The reaction Ru(tmm)(CO)3 → Ru(tmm)(CO)2* + CO (Ru(tmm)(CO)3 = tricarbonyl(trimethylenemethane)ruthenium) at a full inhibitor layer of HCOOH (bound by HCOOH + OH* → CHO2* + H2O; 1.4 per nm²) on methyl-terminated amorphous SiO2 with residual OH (2.8 Si-CH3 and 1.4 OH per nm²), a model of SiOCH (1.45 nm² slab cell, gas phase at 10 Pa) was studied in transition-state theory on optB88-vdW//r2SCAN+rVV10 (remark: not checked against measurements; one patch of a glass that a learned potential made; the slab may have a lower form; with estimated vibrations), where its Arrhenius activation energy of desorption of the gaseous product (250 °C) equals 0.28 eV and its log10 of the rate constant of desorption of the gaseous product in s⁻¹ (250 °C) equals 11.3.